Simulation summary

[r2SCAN] Zn3Cs4F10 [#64]: high-frequency edge of the phonon DOS = 478 1/cm, centroid of the phonon DOS = 188 1/cm, ΘD from the first moment of the phonon DOS = 361 K, largest phonon band gap = 11 1/cm, zero-point energy correction = 35.0 meV per atom, isochoric specific heat capacity (298 K) = 0.422 J/g·K
[HSE06 with spin–orbit coupling] SiSeS [#12], mobile holes (h⁺): S (900 K, doping 1e+18 cm⁻³) = 737 uV/K, S (900 K, doping 1e+19 cm⁻³) = 538 uV/K, S (900 K, doping 1e+20 cm⁻³) = 341 uV/K, S (900 K, doping 1e+21 cm⁻³) = 148 uV/K
[r2SCAN] Sc5YN6 [#12]: square root of the a-axis mean-square displacement of Y at 298 K = 0.052 Å, root-mean-square displacement of yttrium atoms along b at 298 K = 0.052 Å, rms displacement of Y along c at 298 K = 0.052 Å, square root of the a-axis mean-square displacement of Sc at 298 K = 0.059 Å, root-mean-square displacement of scandium atoms along b at 298 K = 0.059 Å, rms displacement of Sc along c at 298 K = 0.059 Å
[r2SCAN] Ba7ScB6O18 [#148]: rms displacement of O along c at 298 K = 0.106 Å, rms thermal displacement of O atoms normal to the c axis at 298 K = 0.116 Å
[r2SCAN with spin–orbit coupling] K2NiF4-type Ca2GeO4 [I4/mmm], electrons: S (600 K, doping 1e+18 cm⁻³) = -484 uV/K, S (600 K, doping 1e+19 cm⁻³) = -289 uV/K, S (600 K, doping 1e+20 cm⁻³) = -120 uV/K
[r2SCAN with spin–orbit coupling] Y2TiMoO8 [I-4], electrons: S (900 K, doping 1e+18 cm⁻³) = -796 uV/K, S (900 K, doping 1e+19 cm⁻³) = -597 uV/K, S (900 K, doping 1e+20 cm⁻³) = -399 uV/K, S (900 K, doping 1e+21 cm⁻³) = -200 uV/K
[r2SCAN] W4Gd2O15 [#14]: distance to the convex hull = 24 meV per atom, cohesive energy = 6.64 eV atom⁻¹, crystal density = 6.24 g/cm^3, formation enthalpy with spin-orbit coupling = -2.701 eV atom⁻¹
[r2SCAN] barium borophosphate [#152], at T = 300 K: lattice thermal conductivity = 2.4 W m⁻¹ K⁻¹, kL (no isotope scattering) = 2.4 W m⁻¹ K⁻¹, κph with boundary scattering for 100 nm grains = 2.0 W m⁻¹ K⁻¹, lattice thermal diffusivity (D_lat) = 1.2 mm²/s, isochoric heat capacity per unit volume = 1.99 MJ/(m³ K), specific-heat-weighted anharmonic phonon linewidth in percent of frequency = 2.5